Calculated properties

[GGA-PBEsol] ZnCd₄MgS₆ (P3m1, #156): elastic Debye temperature θD = 243.1 K
[r²SCAN] ordered Si₂.₇₅Ge₀.₂₅N₄ (P1, #1), -1% uniaxial strain along [001]: distance from nitrogen to the furthest atom in its first coordination sphere = 1.834 Å, strain averaged over the two transverse directions = 0.250 %
[MACE-MPA-0 (machine-learned potential)] WSiC₂ (P6₃mc, #186): V/N = 11.5 Å^3/atom
[GGA-PBE] Co₄ErB (P6/mmm, #191): enthalpy of formation = -0.32 eV atom⁻¹
[PET-OMAD-S (machine-learned potential)] ordered InP₀.₂₅As₀.₂₅Sb₀.₅ (Cm, #8): elastic Debye temperature θD = 211.5 K
[GGA-PBEsol] CuAg₃Co₂ (P2/m, #10): unit-cell parameter a = 4.757 Å, unit-cell edge length b = 2.655 Å, c = 6.612 Å, density = 10.06 g cm⁻³, nearest-neighbor distance averaged over all atoms = 2.565 Å, ∠(a, c) of the conventional cell = 93.55 deg
[GGA-PBE] ordered Ge₀.₅Si₀.₅O₂ (C2, #5), +2.4% uniaxial strain along [100], other dimensions held: conduction-band effective mass = 0.66 m_0
[PET-OMAD-S (machine-learned potential)] WZrN₂ (P-6m2, #187): V/N = 10.8 Å^3/atom